Computed values

r2SCAN meta-GGA predicts that hexagonal ScPtGa (P-6m2, no. 187) has a lattice constant a of 4.351 Å and a lattice constant c of 3.163 Å.